Relaxed structures from a DFT study of CH3CH2O adsorbed on Rh(111) precovered with 1.9 acac per nm²

They can include metastable forms and reference structures, such as a clean host or a free molecule. Learned potentials proposed many of the starting structures, and made any amorphous part.

A slab (C17H26O7Rh100), relaxed in rev-vdW-DF2 with the first 50 atoms held:
150
Lattice="13.4753 0 0 -6.7377 11.67 0 0 0 25" pbc="T T F"
Rh 0 1.556 6
Rh 2.695 1.556 6
Rh 5.39 1.556 6
Rh 8.085 1.556 6
Rh 10.78 1.556 6
Rh -1.347 3.89 6
Rh 1.348 3.89 6
Rh 4.043 3.89 6
Rh 6.738 3.89 6
Rh 9.433 3.89 6
Rh -2.695 6.224 6
Rh 0 6.224 6
Rh 2.695 6.224 6
Rh 5.39 6.224 6
Rh 8.085 6.224 6
Rh -4.043 8.558 6
Rh -1.347 8.558 6
Rh 1.348 8.558 6
Rh 4.043 8.558 6
Rh 6.738 8.558 6
Rh -5.39 10.892 6
Rh -2.695 10.892 6
Rh 0 10.892 6
Rh 2.695 10.892 6
Rh 5.39 10.892 6
Rh 1.348 0.778 8.2
Rh 4.043 0.778 8.2
Rh 6.738 0.778 8.2
Rh 9.433 0.778 8.2
Rh 12.128 0.778 8.2
Rh 0 3.112 8.2
Rh 2.695 3.112 8.2
Rh 5.39 3.112 8.2
Rh 8.085 3.112 8.2
Rh 10.78 3.112 8.2
Rh -1.347 5.446 8.2
Rh 1.348 5.446 8.2
Rh 4.043 5.446 8.2
Rh 6.738 5.446 8.2
Rh 9.433 5.446 8.2
Rh -2.695 7.78 8.2
Rh 0 7.78 8.2
Rh 2.695 7.78 8.2
Rh 5.39 7.78 8.2
Rh 8.085 7.78 8.2
Rh -4.043 10.114 8.2
Rh -1.347 10.114 8.2
Rh 1.348 10.114 8.2
Rh 4.043 10.114 8.2
Rh 6.738 10.114 8.2
Rh 2.711 0 10.349
Rh -1.343 2.329 10.341
Rh 1.36 2.343 10.345
Rh 9.432 2.327 10.342
Rh 0.008 4.672 10.344
Rh 6.743 6.999 10.339
Rh -5.388 9.337 10.348
Rh 5.394 9.347 10.348
Rh 0.029 0.012 10.44
Rh 4.054 2.338 10.377
Rh 6.722 2.313 10.363
Rh -2.676 4.672 10.411
Rh 5.388 4.661 10.361
Rh 8.085 4.66 10.35
Rh -1.355 7.002 10.37
Rh 1.357 7.005 10.357
Rh 4.055 6.998 10.4
Rh 9.426 6.969 10.401
Rh -2.692 9.326 10.354
Rh -0.004 9.317 10.419
Rh 2.695 9.335 10.356
Rh -1.333 11.647 10.446
Rh 1.348 11.652 10.375
Rh 4.036 11.66 10.37
Rh 2.707 4.675 10.482
Rh 10.756 1.548 12.513
Rh 2.687 1.578 12.498
Rh 8.106 1.584 12.503
Rh -1.374 3.894 12.54
Rh 9.436 3.864 12.507
Rh -0.018 6.209 12.496
Rh 5.407 6.289 12.53
Rh 1.296 8.508 12.533
Rh -4.084 8.556 12.534
Rh 6.718 8.598 12.495
Rh -2.715 10.944 12.543
Rh 5.409 10.911 12.522
Rh -0.009 1.547 12.564
Rh 5.428 1.557 12.58
Rh 1.359 3.902 12.571
Rh 6.77 3.877 12.557
Rh -2.741 6.202 12.593
Rh 2.682 6.244 12.597
Rh 8.04 6.234 12.578
Rh 4.067 8.597 12.582
Rh 0.007 10.843 12.593
Rh -5.371 10.911 12.617
Rh 4.067 3.896 12.726
Rh -1.403 8.531 12.69
Rh 2.721 10.913 12.678
O -0.056 3.124 14.032
O 6.579 5.942 14.261
O 2.225 7.754 14.307
O -3.933 10.579 14.269
C 6.419 4.58 14.501
C -3.745 9.218 14.491
O 0.621 10.287 14.51
O 5.286 1.829 14.606
O -2.55 6.493 14.615
C 3.285 8.579 14.564
C -2.295 8.893 14.648
C 4.974 4.219 14.667
C 3.057 10.041 14.657
C 1.831 10.808 14.716
C 4.515 2.872 14.836
C -1.806 7.559 14.842
H 7.82 1.118 15.059
H 4.355 4.99 15.146
H -1.682 9.698 15.078
H 3.909 10.551 15.121
H 2.716 1.737 15.187
H 8.431 4.288 15.243
H 0.023 6.486 15.222
H 7.717 8.892 15.196
H 4.584 7.017 15.319
H 11.368 2.126 15.432
C 8.561 0.429 15.498
H 9.545 0.913 15.527
C -0.216 3.156 15.461
H -2.242 3.912 15.459
C 7.393 4.077 15.544
H 8.845 7.544 15.536
C -4.727 8.636 15.485
C 3.264 2.589 15.626
C -0.56 7.32 15.649
C 4.257 8.028 15.587
H 7.268 3 15.705
H 2.609 3.467 15.68
H 0.077 8.21 15.698
H 5.151 8.662 15.665
C -1.676 3.05 15.847
H 0.218 4.107 15.818
H 0.373 2.322 15.877
H 8.231 0.212 16.53
H 7.195 4.605 16.496
H -4.526 9.067 16.484
H 3.562 2.292 16.648
H 3.759 7.995 16.574
H -0.869 7.024 16.668
H 11.701 3.024 16.944

A slab (C17H26O7Rh100), relaxed in rev-vdW-DF2 with the first 50 atoms held:
150
Lattice="13.4753 0 0 -6.7377 11.67 0 0 0 25" pbc="T T F"
Rh 0 1.556 6
Rh 2.695 1.556 6
Rh 5.39 1.556 6
Rh 8.085 1.556 6
Rh 10.78 1.556 6
Rh -1.347 3.89 6
Rh 1.348 3.89 6
Rh 4.043 3.89 6
Rh 6.738 3.89 6
Rh 9.433 3.89 6
Rh -2.695 6.224 6
Rh 0 6.224 6
Rh 2.695 6.224 6
Rh 5.39 6.224 6
Rh 8.085 6.224 6
Rh -4.043 8.558 6
Rh -1.347 8.558 6
Rh 1.348 8.558 6
Rh 4.043 8.558 6
Rh 6.738 8.558 6
Rh -5.39 10.892 6
Rh -2.695 10.892 6
Rh 0 10.892 6
Rh 2.695 10.892 6
Rh 5.39 10.892 6
Rh 1.348 0.778 8.2
Rh 4.043 0.778 8.2
Rh 6.738 0.778 8.2
Rh 9.433 0.778 8.2
Rh 12.128 0.778 8.2
Rh 0 3.112 8.2
Rh 2.695 3.112 8.2
Rh 5.39 3.112 8.2
Rh 8.085 3.112 8.2
Rh 10.78 3.112 8.2
Rh -1.347 5.446 8.2
Rh 1.348 5.446 8.2
Rh 4.043 5.446 8.2
Rh 6.738 5.446 8.2
Rh 9.433 5.446 8.2
Rh -2.695 7.78 8.2
Rh 0 7.78 8.2
Rh 2.695 7.78 8.2
Rh 5.39 7.78 8.2
Rh 8.085 7.78 8.2
Rh -4.043 10.114 8.2
Rh -1.347 10.114 8.2
Rh 1.348 10.114 8.2
Rh 4.043 10.114 8.2
Rh 6.738 10.114 8.2
Rh 2.711 0 10.349
Rh -1.343 2.329 10.341
Rh 1.36 2.343 10.345
Rh 9.432 2.327 10.342
Rh 0.008 4.672 10.344
Rh 6.743 6.999 10.339
Rh -5.388 9.337 10.348
Rh 5.394 9.347 10.348
Rh 0.029 0.012 10.44
Rh 4.054 2.338 10.377
Rh 6.722 2.313 10.363
Rh -2.676 4.672 10.412
Rh 5.388 4.661 10.361
Rh 8.085 4.66 10.35
Rh -1.355 7.002 10.37
Rh 1.357 7.005 10.357
Rh 4.055 6.998 10.4
Rh 9.427 6.969 10.401
Rh -2.692 9.326 10.354
Rh -0.004 9.317 10.419
Rh 2.695 9.336 10.356
Rh -1.333 11.647 10.446
Rh 1.348 11.652 10.375
Rh 4.036 11.66 10.37
Rh 2.707 4.675 10.482
Rh 10.756 1.548 12.513
Rh 2.687 1.578 12.498
Rh 8.106 1.584 12.503
Rh -1.374 3.894 12.54
Rh 9.436 3.863 12.507
Rh -0.018 6.209 12.496
Rh 5.407 6.289 12.53
Rh 1.296 8.508 12.533
Rh -4.084 8.556 12.534
Rh 6.718 8.598 12.495
Rh -2.715 10.944 12.544
Rh 5.409 10.911 12.521
Rh -0.009 1.546 12.564
Rh 5.428 1.558 12.58
Rh 1.36 3.903 12.571
Rh 6.771 3.877 12.557
Rh -2.741 6.201 12.593
Rh 2.682 6.245 12.597
Rh 8.04 6.234 12.577
Rh 4.067 8.597 12.582
Rh 0.006 10.843 12.593
Rh -5.371 10.911 12.617
Rh 4.068 3.896 12.726
Rh -1.403 8.531 12.689
Rh 2.721 10.913 12.678
O -0.055 3.123 14.031
O 6.58 5.943 14.261
O 2.225 7.756 14.307
O -3.933 10.578 14.269
C 6.42 4.581 14.501
C -3.745 9.217 14.49
O 0.619 10.285 14.508
O 5.287 1.83 14.606
O -2.549 6.491 14.616
C 3.285 8.582 14.565
C -2.295 8.892 14.648
C 4.975 4.22 14.667
C 3.056 10.043 14.658
C 1.828 10.808 14.715
C 4.516 2.873 14.835
C -1.806 7.558 14.843
H 7.809 1.115 15.06
H 4.357 4.991 15.146
H -1.682 9.697 15.078
H 3.907 10.554 15.122
H 2.718 1.738 15.188
H 8.433 4.29 15.243
H 0.025 6.487 15.222
H 7.717 8.89 15.196
H 4.586 7.021 15.318
H 11.415 2.037 15.431
H 11.198 3.815 15.45
C 8.554 0.43 15.497
H 9.536 0.919 15.523
C -0.219 3.153 15.46
C 7.395 4.078 15.544
H 8.845 7.542 15.534
C -4.726 8.634 15.484
C 3.265 2.591 15.626
C 4.258 8.031 15.587
H 7.271 3.001 15.704
H 2.61 3.469 15.678
C -0.559 7.319 15.65
H 0.076 8.21 15.7
H 5.152 8.666 15.665
C -1.673 2.983 15.843
H 0.172 4.124 15.814
H 0.404 2.347 15.88
H 8.229 0.211 16.53
H 7.196 4.605 16.496
H -4.526 9.064 16.483
H 3.563 2.296 16.648
H 3.76 7.997 16.574
H -0.869 7.022 16.669
H 11.701 2.956 16.94

A slab (C17H26O7Rh100), relaxed in rev-vdW-DF2 with the first 50 atoms held:
150
Lattice="13.4753 0 0 -6.7377 11.67 0 0 0 25" pbc="T T F"
Rh 0 1.556 6
Rh 2.695 1.556 6
Rh 5.39 1.556 6
Rh 8.085 1.556 6
Rh 10.78 1.556 6
Rh -1.347 3.89 6
Rh 1.348 3.89 6
Rh 4.043 3.89 6
Rh 6.738 3.89 6
Rh 9.433 3.89 6
Rh -2.695 6.224 6
Rh 0 6.224 6
Rh 2.695 6.224 6
Rh 5.39 6.224 6
Rh 8.085 6.224 6
Rh -4.043 8.558 6
Rh -1.347 8.558 6
Rh 1.348 8.558 6
Rh 4.043 8.558 6
Rh 6.738 8.558 6
Rh -5.39 10.892 6
Rh -2.695 10.892 6
Rh 0 10.892 6
Rh 2.695 10.892 6
Rh 5.39 10.892 6
Rh 1.348 0.778 8.2
Rh 4.043 0.778 8.2
Rh 6.738 0.778 8.2
Rh 9.433 0.778 8.2
Rh 12.128 0.778 8.2
Rh 0 3.112 8.2
Rh 2.695 3.112 8.2
Rh 5.39 3.112 8.2
Rh 8.085 3.112 8.2
Rh 10.78 3.112 8.2
Rh -1.347 5.446 8.2
Rh 1.348 5.446 8.2
Rh 4.043 5.446 8.2
Rh 6.738 5.446 8.2
Rh 9.433 5.446 8.2
Rh -2.695 7.78 8.2
Rh 0 7.78 8.2
Rh 2.695 7.78 8.2
Rh 5.39 7.78 8.2
Rh 8.085 7.78 8.2
Rh -4.043 10.114 8.2
Rh -1.347 10.114 8.2
Rh 1.348 10.114 8.2
Rh 4.043 10.114 8.2
Rh 6.738 10.114 8.2
Rh 1.365 2.332 10.346
Rh -2.692 4.668 10.335
Rh -1.343 7.007 10.347
Rh 5.393 9.335 10.341
Rh -6.734 11.662 10.345
Rh 10.78 0.034 10.387
Rh -1.318 2.319 10.381
Rh 4.056 2.313 10.445
Rh 6.736 2.317 10.375
Rh 9.424 2.326 10.367
Rh 5.38 4.646 10.368
Rh 8.109 4.648 10.387
Rh -0.009 4.661 10.379
Rh 2.703 4.67 10.371
Rh -4.045 7.019 10.378
Rh 1.377 7.014 10.434
Rh 4.045 6.996 10.357
Rh 6.734 6.989 10.354
Rh -2.705 9.337 10.372
Rh 0.009 9.337 10.352
Rh 2.711 9.342 10.398
Rh 8.073 9.307 10.399
Rh -4.039 11.66 10.354
Rh -1.354 11.651 10.42
Rh 1.344 11.668 10.357
Rh 2.68 1.613 12.543
Rh 10.814 1.556 12.545
Rh -1.324 3.931 12.535
Rh 1.322 3.927 12.5
Rh 6.757 3.92 12.509
Rh -2.694 6.247 12.512
Rh -0.017 6.226 12.529
Rh 8.089 6.21 12.512
Rh -1.365 8.514 12.502
Rh 4.051 8.614 12.527
Rh -0.057 10.831 12.529
Rh -5.429 10.886 12.533
Rh 5.377 10.923 12.499
Rh 5.393 1.507 12.595
Rh 0.046 1.557 12.598
Rh 4.072 3.892 12.587
Rh 9.417 3.922 12.565
Rh 5.409 6.212 12.562
Rh -4.091 8.539 12.594
Rh 1.327 8.57 12.586
Rh 6.691 8.562 12.584
Rh 2.711 10.92 12.583
Rh 8.087 1.562 12.658
Rh 2.71 6.23 12.714
Rh -2.748 10.862 12.687
O 10.862 3.186 14.033
O 1.457 1.247 14.268
O 5.207 8.272 14.265
O 0.852 10.101 14.309
O 5.982 0.988 14.525
C 5.035 6.912 14.507
C -5.094 11.554 14.489
C 8.418 0.718 14.645
O 3.878 4.171 14.611
O -3.922 8.827 14.617
C 1.909 10.926 14.565
C -3.644 11.223 14.647
C 7.199 1.494 14.713
C 3.584 6.563 14.662
C 3.109 5.22 14.829
C -3.17 9.884 14.849
H 6.447 3.471 15.049
H 3.71 0.354 15.078
H 9.277 1.225 15.094
H 2.969 7.341 15.132
H 1.323 4.07 15.206
H 6.366 11.231 15.191
H -1.683 5.398 15.311
H 7.04 6.597 15.262
H -1.372 8.77 15.262
H 3.216 9.373 15.325
C 11.117 3.347 15.439
C 7.214 2.801 15.472
H 8.19 3.302 15.45
H 7.493 9.884 15.539
C -6.077 10.976 15.483
H -1.359 2.923 15.641
C 1.85 4.949 15.616
H 10.043 5.223 15.611
H 1.174 5.814 15.626
C 5.997 6.402 15.557
C 2.883 10.382 15.59
H 5.855 5.328 15.724
C -1.929 9.635 15.661
H -1.27 10.511 15.685
H 3.775 11.021 15.665
C -2.442 4.804 15.848
H 10.37 2.744 15.988
H 6.926 2.603 16.521
H 5.8 6.938 16.505
H -5.878 11.41 16.482
H 2.385 10.35 16.577
H 2.14 4.702 16.654
H -2.245 9.38 16.689
H -2.266 4.904 16.93
